compound  case  theory  remark  net magnetic moment (spin only) in charge state +2 [μB]  shortest N-N distance across the vacancy in charge state +2 [Å]  peak single-atom spin from Hirshfeld population analysis, on N, in the +2 charge state [μB]
V_Ga near the SiO$_{2}$/GaN(1$\bar{1}$00) interface  6.2 Å into the GaN from interface 2, at a site bonded to 4 N  HSE06  one site in one model; the defect moves or rebonds away from this site  1  1.42  0.42